Computed values

| crystal | symmetry | system | theory | electron effective mass [m_e] |
|---|---|---|---|---|
| monoclinic ordered WSe$_{0.25}$Te$_{1.75}$ | Pm, no. 6 | +2.4% uniaxial deformation along [100], cell otherwise fixed | r2SCAN+rVV10 | 0.47 |